* diamond cubic Si (Fd-3m), Ge on Si's site next to Zn on Si's site, charge -1, spin 1/2, about Cs symmetry, nucleus: Si with 4 Si at 2.35 to 2.36 Å, 5.97 Å from the atom with the most spin: HSE06 (remark: sensitive to the k-mesh; the isotropic part lacks core polarization) principal ²⁹Si hyperfine value (smallest in size) -6.97 MHz, principal ²⁹Si hyperfine value (middle in size) -7.25 MHz, principal ²⁹Si hyperfine value (largest in size) -17.6 MHz